Calculations on Ru$_{4}$Al$_{5}$Ge (#65) with SCAN (remark: doubtful: it includes the strain energy of another functional's geometry) yield an energy of mixing from Ru2Al3 and Ru2Ge3 in the I4/mmm structure of -17.67 meV/atom.